{"compound": "Sr2CoTcO6", "space_group": "I4/m", "system": "(100) facet, 8.2 Å thick", "method": "r2SCAN", "remark": "not the ground state", "magnetic moment [μ_B/atom]": 0.20}
{"compound": "TaFeAs", "space_group": "P-62m", "method": "HSE06", "remark": "doubtful: the cell isn't fully relaxed", "magnetic moment [μ_B/atom]": 0.89}
{"compound": "Pd4NiPt4", "space_group": "I4/mmm", "method": "HISS", "magnetic moment [μ_B/atom]": 0.57}
{"compound": "Fe2CoNi", "space_group": "R3m", "system": "(11-20) facet, 3.7 Å thick", "method": "r2SCAN+rVV10", "magnetic moment [μ_B/atom]": 2.21}
{"compound": "UCu2As2", "space_group": "P-3m1", "method": "HSE06", "magnetic moment [μ_B/atom]": 0.40}
{"compound": "Cr2SbTe6", "space_group": "P-31m", "system": "(11-20) facet, 3.5 Å thick", "method": "r2SCAN", "remark": "not the ground state", "magnetic moment [μ_B/atom]": 0.78}
{"compound": "W4Mn", "space_group": "I4/m", "system": "(100) facet, 3.4 Å thick", "method": "HSE06", "magnetic moment [μ_B/atom]": 0.76}
{"compound": "ErAu2In", "space_group": "Fm-3m", "method": "PBEsol", "magnetic moment [μ_B/atom]": 0.64}
{"compound": "Hf2TaNbCr2N6", "space_group": "C2", "method": "MS1", "magnetic moment [μ_B/atom]": 0.38}
{"compound": "Zn2MnNbO6", "space_group": "P1", "method": "r2SCAN+rVV10", "magnetic moment [μ_B/atom]": 0.40}
{"compound": "Hf2Ti2VSe10", "space_group": "C2/m", "method": "r2SCAN+D3(BJ)-ATM", "magnetic moment [μ_B/atom]": 0.09}
{"compound": "Ru2Co2NiSi10", "system": "(110) surface slab, around 9 Å in thickness, indices relative to the ordered structure's axes, outermost Co exchanged for V", "method": "HSE12", "magnetic moment [μ_B/atom]": 0.16}